Task: estimate the hybrid DFT (HSE06) result for the polar Pca2₁ phase of ZrO₂ with 3.12 cat.% Si and 3.12 cat.% Ti (unstressed, disorder represented by a single Zr₃₀SiTiO₆₄ quasirandom cell) (remark: not checked against measurements; the polar phase is strongly distorted).
Answer: a-axis length 5.289 angstrom, unit-cell parameter b 5.054 angstrom and cell parameter c 5.069 angstrom

Q: What does DFT (LDA) give for polar orthorhombic (Pca21) HfO2 with Se on 1.56% of the anion sites (stress-free, Hf32O63Se cell) (remark: not checked against measurements)?
A: The a-axis length is 5.203 angstrom, the unit-cell parameter b is 5.002 angstrom and the cell parameter c is 5.007 angstrom.

Task: estimate the DFT (r2SCAN) result for zinc blende Al0.67Sc0.33N with Mg on 2.08% of the cation sites and Si on 2.08% of the cation sites (stress-free, one quasi-random Al30Sc16SiMgN48 cell) (remark: not checked against measurements).
Answer: a-axis length 4.539 angstrom

Task: estimate the r2SCAN+rVV10 result for rock-salt BaO with 1 Ca for Ba in 16 formula units (stress-free, space group R3m, pseudocubic axes a ≤ b ≤ c) (remark: not checked against measurements).
Answer: unit-cell dimension a 5.482 angstrom, b lattice parameter 5.482 angstrom, unit-cell edge length c 5.482 angstrom and volume per formula unit 41.19 Å^3